DFT results

compound	space group	case	functional	result	experiment
AlNaTe2	I4/mcm	-	r2SCANh	calculated E_g^dir 2.28 eV; calculated energy gap including spin-orbit interaction 2.20 eV; crystallographic density D_x 4.32 g cm⁻³; decomposition energy (negative if stable) 12 meV per atom	-
CsSmCdSe3	Cmcm	neutral Se vacancy, Se-rich	r2SCAN+rVV10	E_f 3.0 eV	-
Ag4La3Sn4	Immm	-	r²SCAN	shear modulus μ 42 GPa; modulus of elasticity in tension 105 GPa	-
Sr7Mg16GaO24	Fmm2	-	r²SCAN	calculated E_g 1.0 eV	-
CuNbTe2	P21/m	-	r2SCAN+rVV10	crystallographic density D_x 7.67 g cm⁻³; decomposition energy (negative if stable) 4 meV per atom; cohesive energy per atom 4.38 eV atom⁻¹; density of states at the Fermi level 0.33 per eV per atom	-
AuSbTe	C2/m	-	r2SCAN+rVV10	volume 27 Å³ per atom	-
ordered MgSe0.5S0.5	R-3m	-	HSEsol	calculated E_g^dir 3.73 eV; calculated energy gap including spin-orbit interaction 2.74 eV; crystallographic density D_x 3.57 g cm⁻³; decomposition energy (negative if stable) 12 meV per atom	-
perovskite-type BEuRh3	-	-	r2SCAN+rVV10	compression modulus 178 GPa	-
Ir3Ti5	P4/mmm	-	r²SCAN	ΔE_f -0.8 eV atom⁻¹	-
Co12P7Ti2	P-6	-	r²SCAN	largest atom-resolved magnetic moment 1.22 μ_B; saturation magnetization 0.37 T; unsigned degree of spin polarisation at E_F 35 %; ferromagnetic stabilization energy relative to the lowest competing magnetic order 72 meV per magnetic atom	-
PtICl	P-1	(1-10) surface	r2SCAN+rVV10	surface energy per unit area 0.1 J/m2	-
SrMg15Se8S8	Fmm2	-	r2SCANh	ΔE_f -1.6 eV atom⁻¹	-
gamma-GaSe	R3m	-	r2SCAN+rVV10	crystallographic density D_x 5.04 g cm⁻³; decomposition energy (negative if stable) -90 meV per atom; cohesive energy per atom 3.54 eV atom⁻¹	GaSe (hexagonal (lamellar)): density 5.01 g/cm³
Ba11Sr4MgO16	I4/mmm	-	r2SCAN0	crystallographic density D_x 5.73 g cm⁻³; decomposition energy (negative if stable) 103 meV per atom	-
TiAl8C7	R-3m	-	r²SCAN	crystallographic density D_x 3.20 g cm⁻³; decomposition energy (negative if stable) 38 meV per atom; cohesive energy per atom 5.70 eV atom⁻¹; density of states at the Fermi level 0.13 per eV per atom	-
AsSc2Te	R-3m	-	r2SCAN+rVV10	volume 23 Å³ per atom	-
Co7Ir	Fm-3m	-	r²SCAN	largest atom-resolved magnetic moment 2.02 μ_B; saturation magnetization 1.80 T; unsigned degree of spin polarisation at E_F 50 %; ferromagnetic stabilization energy relative to the lowest competing magnetic order 138 meV per magnetic atom	-
Fe4GdO12Y3	Pm	-	r2SCAN+U	crystallographic density D_x 6.14 g cm⁻³; decomposition energy (negative if stable) 1 meV per atom	-
Fe3Ni	Cmmm	-	r²SCAN	largest atom-resolved magnetic moment 2.86 μ_B; saturation magnetization 2.24 T; unsigned degree of spin polarisation at E_F 63 %; ferromagnetic stabilization energy relative to the lowest competing magnetic order 42 meV per magnetic atom	-
Hf3Se5	P31m	-	r2SCAN+rVV10	crystallographic density D_x 7.12 g cm⁻³; decomposition energy (negative if stable) 271 meV per atom; cohesive energy per atom 5.43 eV atom⁻¹; density of states at the Fermi level 0.44 per eV per atom	-
Al8BiAs7	F-43m	(110) surface	the study of adsorption in HSE06 (starting from r2SCAN's structures)	ΔE_O* (HSE06) -0.31 eV; ΔE_S* (HSE06) -0.30 eV; ΔΔE_ads(O − S) from HSE06 hybrid DFT 0.00 eV	-
PTe26Zr27(11-20)	P-6m2	-	r²SCAN	work function Φ 3.7 eV	-
hexagonal Ni3Sn	-	-	r²SCAN	signed spin polarisation of the current (majority +, minority −) 0.00 %; minimum plasma frequency over all directions 3.37 eV; highest Drude plasma frequency along any direction 5.25 eV; bulk resistivity times mean free path, ρ_0λ 12.8 10⁻¹⁶ Ω m²; resistivity times electron mean free path along the axis where the product is smallest 7.6 10⁻¹⁶ Ω m²; ρλ along the worst axis 19.4 10⁻¹⁶ Ω m²	-
B2 MgY(110)	Pm-3m	-	r²SCAN	surface energy per unit area 1.1 J/m2	-